Simulation summary

zinc-blende InP (F-43m), interstitial N, in the lowest form on its migration path
functional: hybrid DFT (HSE06)
remark: a rival form or path lies close; the same calculation in r2SCAN missed its lab check
relaxation volume of the defect with charge +1, electron chemical potential at the VBM: 15.6 Å³
relaxation volume in charge state +1 with the Fermi level at the conduction band minimum: 29.8 Å³

clean (100) surface of germanium with p(2×2) ordering of buckled dimers, C atom (in C4H10Ga; bonded to 3 H and C; one of 2 alike) of reacted GaEt3 (split into C4H10Ga (on Ge) and C2H5 (on Ge)), θ = 0.78 nm⁻²
functional: r2SCAN ΔSCF on r2SCAN+rVV10 geometries
remark: its lab check passed, but had no case like this; other products may be lower
C 1s core-level binding energy (CLBE, from the surface's pre-adsorption vacuum level, aligned to one measured peak): 289.32 eV

gaseous W(CO)5(PH3)⁻, doublet, in loosely held pieces, anion of: pentacarbonyl(phosphine)tungsten
functional: ωB97X-D3(BJ)
zero-point vibrational energy (ZPVE): 1.765 eV

bixbyite In2O3, (Zn_In + N_O) complex, charge +2, spin 1, on the In site with 6 O at a mean 2.19 Å, about C1 symmetry, nucleus: In with 5 O at 2.09 to 2.19 Å, 3.4 Å from the atom with the most spin
functional: DD-PBE0 on HSE06 geometries
remark: the isotropic part lacks core polarization
isotropic hyperfine coupling constant a_iso for ¹¹⁵In: 1.77 MHz
anisotropic ¹¹⁵In hyperfine interaction constant b (A∥ = a + 2b): 2.77 MHz